When the (100) surface of CaPt2GaSi (P4/nmm) (4.1 Å film) is calculated with HSE06, the computed band-gap energy is 0.0 eV.
When Ba2Lu2O5 (C2/m) is calculated with PBEsol, the ΔH_f is -3.2 eV per atom.
When Rb2MnCu2Te4(110) (C2/m) (film 7.6 angstroms in thickness) is calculated with HSE06, the net magnetic moment μ is 0.3 Bohr magnetons per atom.
When Na5HCl4 (C2/m) is calculated with SevenNet-0+D3(BJ) (machine-learned potential), the mean atomic volume is 21 Å³/atom.
We ran r2SCAN+rVV10 on In substituting for Al (next to 3 Al, 1 Hf and 12 Mn) in HfMn8Al3 (P3m1) (1 in 9) (remark: doubtful: the cells may be in different spin or electronic states, so their differences needn't come from the stated change) and found that its substitution energy E_sub is 5.1 eV.
When Ca2Ir2GaAl(001) (C2/c) (film 4.2 angstroms in thickness) is calculated with r2SCAN+D3(BJ)+SOC, the WF is 3.0 eV.
When the (11-20) surface of CaAlSiH (P3m1) (4.1 Å film) is calculated with r2SCAN+rVV10, the conduction band minimum below the vacuum level is 3.5 eV.
We ran PBEsol on vanadium replacing germanium (site 2 of 2) in SnGe3O8 (C2/m) (1 of 9 replaced) and found that its net spin magnetisation per cell is 1 μ_B and its maximum spin magnetic moment on a single atom is 0.808 μ_B.